Computed values

Task: estimate the transition-state theory on rev-vdW-DF2 result for a single Re adatom on monolayer 1T-ZrS2 (remark: the same calculation in r2SCAN+rVV10 missed its lab check on barriers; the prefactor is assumed, and may be tenfold off).
Answer: per-path rate constant for hopping in the lowest-barrier direction at 25 °C 0.92 s⁻¹, per-path rate constant for hopping in the lowest-barrier direction at 100 °C 440 s⁻¹, per-path rate constant for hopping in the lowest-barrier direction at 250 °C 530000 s⁻¹ and per-path rate constant for hopping in the lowest-barrier direction at 400 °C 2.9e+07 s⁻¹

Task: estimate the transition-state theory on r²SCAN+rVV10 result for an individual Ti atom on the (211) surface of Mo (remark: this method missed its lab check on barriers; the slab's magnetism may be an artefact).
Answer: per-path rate constant for hopping in the lowest-barrier direction at 25 °C 490000 s⁻¹, per-path rate constant for hopping in the lowest-barrier direction at 100 °C 1.1e+07 s⁻¹, per-path rate constant for hopping in the lowest-barrier direction at 250 °C 4e+08 s⁻¹ and per-path rate constant for hopping in the lowest-barrier direction at 400 °C 2.9e+09 s⁻¹

Q: What does transition-state theory on r²SCAN+rVV10 give for a single Cu adatom on Au(100) (remark: this method missed its lab check on barriers)?
A: The per-path rate constant for hopping in the lowest-barrier direction at 25 °C is 0.0031 s⁻¹, the per-path rate constant for hopping in the lowest-barrier direction at 100 °C is 3.4 s⁻¹, the per-path rate constant for hopping in the lowest-barrier direction at 250 °C is 10000 s⁻¹ and the per-path rate constant for hopping in the lowest-barrier direction at 400 °C is 830000 s⁻¹.

Task: estimate the transition-state theory on r²SCAN+rVV10 with RPBE's prefactor result for a single Ni adatom on two layers of pseudomorphic Ni on Co(0001) (remark: not checked against measurements; the added element's arrangement is assumed).
Answer: per-path rate constant for hopping in the lowest-barrier direction at 25 °C 2.5e+10 s⁻¹ and per-path rate constant for hopping in the lowest-barrier direction at 100 °C 6.3e+10 s⁻¹